[PBEsol] Sc3In3AlN7 (R3m): theoretical widest DOS gap near the Fermi level EF = 1.093 eV, theoretical energy separation between the highest filled and lowest empty states = 1.093 eV
[HSE06] Cr3 Si4 (I4/mmm, No. 139), (110) surface plane, d_slab = 6.4 Å: E_vac − EF = 4.41 eV
[vdW-DF-C09] Ag5 Pt6 (C2/m, No. 12), (100) surface plane, d_slab = 7.4 Å: density of states N(E) averaged over approximately EF ± 0.2 eV = 0.981 states/eV per atom
[LDA] Co1 Rh1 (P4/mmm, No. 123), (110) surface plane, d_slab = 9.2 Å: theoretical bandgap energy = 0.00 eV